Within r²SCAN+rVV10, initially bare β-Si3N4(10-10), after replacing 2.3 N per nm² by 3 Cl each (1.32 nm² cell) (remark: a rebuilt layer, which a real surface needn't reach; from a provisional projection) is found to have an arithmetic mean of the Cl-Si ICOHP over added Cl atoms bonded to 1 Si of -7.89 eV and a mean Cl-Si bond order (ICOBI) for added Cl bonded to 1 Si of 0.90.
Si(110) with a full top-site H termination (one H per top Si atom) after adsorbing 2.4 HCl per nm² (1.25 nm² cell) was studied in r²SCAN+rVV10 (remark: a rebuilt layer, which a real surface needn't reach; from a provisional projection), where its arithmetic mean of the Cl-Si ICOHP over added Cl atoms bonded to 1 Si equals -6.95 eV and its mean Cl-Si bond order (ICOBI) for added Cl bonded to 1 Si equals 0.88.
Within r²SCAN+rVV10, a rearranged form of amorphous SiO2 with OH, after replacing 1.4 OH per nm² by Cl (1.45 nm² cell) (remark: from a provisional projection; one patch of a glass that a learned potential made) is found to have an arithmetic mean of the Cl-Si ICOHP over added Cl atoms bonded to 1 Si of -8.35 eV and a mean Cl-Si bond order (ICOBI) for added Cl bonded to 1 Si of 0.92.